harmonic transition-state theory on optB88-vdW//rev-vdW-DF2 run on dissociation step *OC(O)CHCO → *CHC(O)O + *CO on the (100) facet of Rh (remark: the same calculation in rev-vdW-DF2 missed its lab check on barriers) finished: log10(k_1/s⁻¹), forward step, T = 200 °C = 6.0, log10(k_1/s⁻¹), forward step, T = 300 °C = 7.5, log10(k_1/s⁻¹), forward step, T = 400 °C = 8.6, 300 °C reverse rate constant per site at unit coverages, log10(k/s⁻¹) = 1.4
PBEsol on HSE06 geometries run on cubic Y2O3 (Ia-3), Hf on Y's site, charge 0, spin 1/2, on the Y site with 6 O at a mean 2.28 Å, about C1 symmetry, nucleus: O with 4 Y at 2.21 to 2.29 Å, 4.47 Å from the atom with the most spin finished: isotropic ¹⁷O hyperfine constant A_iso = -12.5 MHz, ¹⁷O dipolar hyperfine coupling T (A∥ = a_iso + 2T) = -2.91 MHz, Voronoi spin population of the atom = 0.058 electrons
PBEsol ΔSCF on r2SCAN+rVV10 geometries run on pristine (-111) facet of m-ZrO2, surface Zr atom (bonded to 6 O, and to Cl of the adsorbate; 1.3 Å below the adsorbate-free surface's top heavy atom; one of 4 alike) beside reacted GeCl4 (split into Cl3Ge (on O and Zr) and Cl (on Zr)), at a coverage of 0.75/nm² (remark: its lab check passed, but had no case like this; its calibration, in a metal, may not carry over; other products may be lower; less sure for a transition metal in a compound) finished: Zr 3d5/2 core-level binding energy (CLBE, from the surface's pre-adsorption vacuum level, aligned to one measured peak) = 186.47 eV
HSE06 run on a Si vacancy near the interface of SiO2 on the polar faces of 4H-SiC (model 3), 5.8 Å into the 4H-SiC from interface 1, the Si face, (0001), of 4H-SiC against SiO2, at a site bonded to 4 C (remark: one site in one model; the defect moves or rebonds away from this site; includes a wider rearrangement of the stack; this method missed its lab check) finished: +1/0 trap level above the valence band edge of amorphous SiO2 = 4.50 eV, CTL (+1/0) depth below the a-SiO2 CBM = 2.97 eV
optB88-vdW//rev-vdW-DF2 run on SiBr2I2 adsorbed on Si-terminated Mo5Si3(110) (remark: the same calculation in rev-vdW-DF2 missed its lab check) finished: adsorbate binding energy (negative = attractive) = -2.44 eV, E_form using HBr, SiH4, HI and H2 gases as references = -5.34 eV
HSE06 (partly with r2SCAN force constants) + T-matrix and Boltzmann transport run on bixbyite In2O3, N dopant on an O site, N_defect = 1e20 cm^-3, charge state -1, free-carrier scattering omitted (remark: the same calculation in r2SCAN missed its lab check on dopants that give free carriers) finished: lattice thermal conductivity at 300 K with defect scattering from the mass difference only = 12.8 W m-1 K-1
RPBE//rev-vdW-DF2 run on the reaction WBr* → W* + Br* on Si-terminated tetragonal WSi2(112) precovered with 14.5 Si per nm², 1.24 nm² cell (remark: the barrier may be too high, as the path starts above the reactants' lowest state; the search may have missed a lower arrangement of the layer) finished: ΔE_a,app (covered − clean), with gas-phase reference states = -0.01 eV
PBE0-D3(BJ)/SMD//B3LYP-D4 run on aqueous-phase scission of the silicon–oxygen bond in Si(OH)3-OSiH3 (a molecular model for SiO2) by the OH⁻ ion, extra explicit waters: 6, etchant: 1 M, mechanism: associative (remark: this method missed its lab check; the change with temperature is unreliable) finished: log10(k_Eyring/s⁻¹) per bond at 80 °C with 1 mol/L etchant = 3.8
r2SCAN+rVV10 run on a single Nb adatom on Nb(100) finished: shortest distance to an Nb atom at the transition state of the lowest-barrier hop = 2.52 Å, height h at the TS of the most favorable hop, above the top atom of the clean surface = 1.33 Å, QTAIM (Bader) charge at the saddle point of the lowest-barrier hop = -0.32 e, adatom spin moment magnitude (Hirshfeld) at the lowest-barrier hopping saddle point = 0.00 μB
r2SCAN+rVV10 run on Hf2Si2O5N2 in the amorphous state, one H2 molecule, most stable site in a single supercell, center 2.58 Å from the nearest unperturbed host atom, shortest guest–host distance d(H–O) = 2.39 Å, static (remark: a learned potential made the glass) finished: net Bader charge on the molecule = 0.00 e, intramolecular bond length = 0.745 Å, maximum host-atom displacement = 0.11 Å, strain energy E_strain of the host glass = 0.02 eV
HSE06 on r2SCAN geometries run on Ga-Zn-O in the amorphous phase (Ga:Zn at. ratio 1:5), O atom (bonded to 4 Zn; 2.59 Å from the defect) at an O vacancy holding one H (charge -1; as H on metal; the missing O was bonded to 2 Ga and 1 Zn; nearest metals Ga at 1.4 Å, Ga at 1.6 Å, Zn at 1.7 Å, Zn at 3.2 Å and Zn at 3.3 Å) (remark: such values missed their lab check; a learned potential made the glass; it may ionize in a larger cell; metals trap two of the electrons, and in HSE06 such forms are almost never as stable as charge +1) finished: ¹⁷O C_Q = -2.23 MHz
RPBE//r2SCAN+rVV10 run on fluorinated (10-10) facet of wurtzite-phase ZnO carrying 11.9 F per square nanometre, ligand transfer F* + CH3OH → OCH3* + HF, which hands OCH3 to a top Zn atom (originally bonded to 4 F and 1 O), in-plane supercell area: 1.34 nm2 (remark: not checked against measurements; the surface is metastable, as it has a lower form) finished: reactant adsorption energy before reaction (negative means binding) = 0.01 eV, reaction energy at infinite separation of both reactants and products = 0.20 eV, energy change from the separated reactants to the products as adsorbed, desorption not included = 0.22 eV, energy to desorb the gaseous product = -0.02 eV